DFT results

compound  symmetry  system  theory  remark  result  measured
Sr₃Al₂O₆  #139  at 6 GPa  GGA-PBEsol  -  volume 12.2 Å³/atom  -
MnNi₅P  #123  -  GGA-PBEsol  -  bulk modulus 209 GPa  -
stannite Cu2MnSnS4  I-42m  +0.5% biaxial strain in the (110) plane  HSE  -  calculated band gap 1.26 eV  unstrained Cu2MnSnS4 (stannite, I-42m): band gap 1.59 eV (direct)
HfCu2Zn  P4/mmm  on the lattice of HfIr2Zn  HSE  doubtful  mean Fermi velocity 4.152 10⁵ m/s  -
In4Al3N2Sb5  R3m  -  r²SCAN  -  formation energy 0.05 eV/atom  -
Ag2Ga2SeSTe2  P1  -  GGA-PBEsol  -  calculated smallest direct gap 0.374 eV  -
FrLaO₂  #194  -  r2SCAN+D3(BJ)-ATM  -  lowest optical phonon at the zone centre (negative if imaginary) 32.08 cm⁻¹; mean electronic relative permittivity 4.055; long-wavelength refractive index (mean over directions) 2.014; birefringence (extraordinary less ordinary index) -0.077  -
MnCo₂Pd  #99  at 3 GPa  PBEsol+SOC  -  density of states within about 0.2 eV of the Fermi level 0.767 states/eV per atom; largest spin moment on one atom 3.478 μB; largest orbital moment on one atom, in size 0.086 μB  -
Nb₂GaAl₃  #166  at 6 GPa  r2SCAN+SOC  -  density of states within about 0.2 eV of the Fermi level 0.520 states/eV per atom  -
Ba₂TiS₂Te₂  #139  -  GGA-PBEsol  -  density of states within about 0.2 eV of the Fermi level 0.195 states/eV per atom; shear modulus (Hill average) 21.51 GPa; Young's modulus (Hill average) 56.42 GPa; elastic constant C11 100.1 GPa; elastic constant C12 51.18 GPa; elastic constant C13 18.50 GPa  -
Ti3VMo2Ru2N4  C2  -  r²SCAN  -  formation energy -0.75 eV/atom  -
YSc₂InN₄  #25  +2% biaxial strain in the (010) plane  PBEsol on HSE06 bands with spin–orbit coupling  -  electron mobility at 300 K (mean over directions) 269.6 cm²/(V s); electron mobility at 300 K (in the strained plane, on average) 344.7 cm²/(V s); electron mobility at 300 K (normal to the strained plane) 119.5 cm²/(V s); hole mobility at 300 K (mean over directions) 90.14 cm²/(V s); hole mobility at 300 K (in the strained plane, on average) 35.72 cm²/(V s); hole mobility at 300 K (normal to the strained plane) 199.0 cm²/(V s)  -
InGa₄AsSb₄  #160  -  HSE  -  formation energy -0.24 eV/atom  -
Zr₅Zn  #189  -  r²SCAN  without LO-TO splitting  highest zone-center phonon 198 cm-1  -
SrMn2P2  P-3m1  on the lattice of CaMn2P2  GGA-PBEsol  -  density of states within about 0.2 eV of the Fermi level 0.684 states/eV per atom; spin polarisation near the Fermi level 3.37 %; largest spin moment on one atom 1.550 μB  -
PdFeOTe  #129  -1.5% uniaxial strain along [110], other dimensions held  MACE-MPA-0 (machine-learned potential)  doubtful: this method may have relaxed the cell to another structure than the given one  lowest optical phonon at the zone centre (negative if imaginary) 34.74 cm⁻¹  -